r²SCAN+U predicts that RbPu(CO3)2 (space group C2/c) has an average Bader charge of Rb of 0.90 e, an average Bader charge of Pu of 2.28 e, an average Bader charge of C of 2.36 e and an average Bader charge of O of -1.32 e.
r²SCAN+rVV10 predicts that K2BaSbF (space group P4/mmm) has an average Bader charge of K of 0.76 e, an average Bader charge of Ba of 1.35 e, an average Bader charge of Sb of -1.99 e and an average Bader charge of F of -0.87 e.
r²SCAN+rVV10 gives IrVTe4 (space group Pmn21) an average Bader charge of Ir of -0.48 e, an average Bader charge of V of 1.14 e and an average Bader charge of Te of -0.17 e.
DFT-r2SCAN gives Mg8NiIr2 (space group C2/m) an average Bader charge of Mg of 1.49 e, an average Bader charge of Ni of -3.35 e and an average Bader charge of Ir of -4.28 e.
DFT-r2SCAN predicts that PtSc2As (space group Amm2, No. 38) has an average Bader charge of Sc of 1.66 e, an average Bader charge of Pt of -1.85 e and an average Bader charge of As of -1.46 e.
r²SCAN+rVV10 predicts that TlAu2Rb3Sb2 (space group Pm, No. 6) has an average Bader charge of Rb of 0.75 e, an average Bader charge of Au of -0.68 e, an average Bader charge of Tl of 0.22 e and an average Bader charge of Sb of -0.55 e.
DFT-r2SCAN predicts that In3Cu2Y2 (space group C2/m, No. 12) has an average Bader charge of Y of 1.58 e, an average Bader charge of Cu of -0.90 e and an average Bader charge of In of -0.46 e.
DFT-r2SCAN predicts that La3MgCo8 (space group R3m) has an average Bader charge of La of 1.07 e, an average Bader charge of Mg of 1.52 e and an average Bader charge of Co of -0.59 e.
DFT-r2SCAN predicts that Y7La5 (space group C2/m, No. 12) has an average Bader charge of La of -0.12 e and an average Bader charge of Y of 0.14 e.
DFT-r2SCAN gives Al2Au4Y (space group Pnma, No. 62) an average Bader charge of Y of 1.81 e, an average Bader charge of Au of -1.37 e and an average Bader charge of Al of 1.82 e.
DFT-r2SCAN gives InAg3 (space group I4/mmm, No. 139) an average Bader charge of Ag of -0.14 e and an average Bader charge of In of 0.43 e.
DFT-r2SCAN gives Mg5CaSr6 (space group Cmmm, No. 65) an average Bader charge of Sr of 1.11 e, an average Bader charge of Ca of 0.61 e and an average Bader charge of Mg of -1.45 e.